Simulation summary

Task: estimate the DD-RSH-CAM result for Pt in an interstitial position in zincblende zinc monoselenide.
Answer: distance from the Pt atom to its nearest neighbour, Se (charge +2) 2.56 Å and distance from the Pt atom to its nearest neighbour, Zn (charge 0) 2.35 Å